First-principles data

AlN, neutral missing nitrogen atom, -0.5% biaxial (0001) strain, 36-atom supercell, N-rich conditions; PBEsol+D3 (remark: doubtful: it includes the strain energy of another functional's geometry); E$_{form}$: 6.64 eV
BaFI, two-dimensional crystal; PBE+D3(BJ); E$_{vac}$ − E$_{VBM}$: 6.81 eV
Tl$_{4}$Br$_{3}$Cl [Pm$\bar{3}$m]; MACE-MPA-0 (machine-learned potential); E$_{mix}$ (ref. TlBr and TlCl, both Fm$\bar{3}$m): 3.722 meV per atom
Pt2GeSi [Pmn21], (100) surface, 7.3 Å film; rev-vdW-DF2 (remark: doubtful: it includes the strain energy of another functional's geometry); surface energy: 1.53 J/m²
beta-Si$_{3}$N$_{4}$; HSE06; theoretical largest E$_{g}$ near the Fermi energy: 5.712 eV; theoretical energy gap between occupied and unoccupied states: 5.712 eV; vs measured: Si3N4 (amorphous): band gap = 5.0 eV (298 K)
VPtSi [F$\bar{4}$3m]; PBEsol; DOS within ~0.2 eV of E$_{F}$: 0.789 states/eV per atom; spin polarization near the Fermi level: 94.42 %; largest on-site spin moment: 1.003 μB
InAl$_{3}$N$_{4}$ [Cm], neutral missing aluminum atom (site 1 of 3), 32-atom cell, chemical potentials of the pure elements; PBEsol; E$_{form}$: 8.93 eV
rock-salt HfN [Fm-3m], P substituting for N, 1 in 16; MACE-MPA-0 (machine-learned potential); substitutional energy: 2.53 eV
La$_{2}$O$_{2}$Se [P$\bar{3}$m1], hafnium dopant on a lanthanum site, 1 of 12 replaced; PBEsol (remark: doubtful); total spin magnetic moment of the cell: 0.332 μB; largest on-site spin moment: 0.011 μB
InGaN$_{2}$ [C2/m]; GFN1-xTB (tight binding); atomic volume: 12.6 Å^3/atom
thortveitite-type Sc$_{2}$Si$_{2}$O$_{7}$; RPBE (remark: doubtful: it includes the strain energy of another functional's geometry); enthalpy of formation: -2.92 eV atom⁻¹
LaLuO$_{3}$, (11$\bar{2}$0)-oriented slab, thickness t ≈ 8 Å (ordered-cell indices), Sc substitution at the outermost La sites; SCAN; theoretical bandgap energy: 3.16 eV
Ta$_{3}$W$_{3}$C$_{5}$ [Cm]; PBE; DOS within ~0.4 eV of E$_{F}$: 0.386 states/eV per atom
Ge15Si [Pm], neutral Ge vacancy (site 15 of 15), 32-atom cell; PBEsol; mean outward relaxation of the nearest neighbours around the defect: -0.365 Å; maximum atomic displacement in the host lattice: 0.454 Å
TiMoS$_{2}$Se$_{2}$ [P$\bar{6}$m2], scandium dopant on a titanium site, 1 of 4 replaced; PET-OMat-S (machine-learned potential) (remark: doubtful: it includes the strain energy of another functional's geometry); substitutional energy: -0.11 eV
Si2CGe [P3m1], P substituting for C (site 1 of 2), 1 in 8; GFN1-xTB (tight binding); DOS within ~0.4 eV of E$_{F}$: 0.136 states/eV per atom
MgHg$_{2}$ZnTe$_{4}$ [I$\bar{4}$]; PBE+D3(BJ); atomic volume: 33.2 Å^3/atom
ZnSe; PBEsol; m$_{e}$*: 0.09 m_e; vs measured: electron mass = 0.16 m_e (zone-centre band edge, estimated for 0 K)
GeSi$_{5}$N$_{8}$ [R$\bar{3}$m], carbon dopant on a nitrogen site (next to 4 Si), 1 of 16 replaced; PBEsol (remark: doubtful); total spin magnetic moment of the cell: 0.371 μB; largest on-site spin moment: 0.118 μB
NbMo [Cmmm], -1.5% biaxial strain in the (100) plane; PBEsol; a-axis lattice constant: 3.230 Å; lattice constant b: 4.478 Å; lattice constant c: 4.414 Å
Ca2PtZn [Amm2]; PET-OMat-S (machine-learned potential); K$_{0}$: 44 GPa
BaMn$_{2}$As$_{2}$ [I4/mmm], lanthanum dopant on a barium site, 1 of 5 replaced; PBEsol; total spin magnetic moment of the cell: 0.001 μB; largest on-site spin moment: 3.164 μB
CdSe [Fm-3m], (110) surface, 4.0 Å film; LDA; E$_{vac}$ − E$_{VBM}$: 5.27 eV; vs measured: CdSe (wurtzite, P63mc): ionisation energy = 6.62 eV ((110) face, photothreshold)
CoNiSi2 [Pmm2], (110) surface, 8.7 Å film; PBE; DOS within ~0.2 eV of E$_{F}$: 0.569 states/eV per atom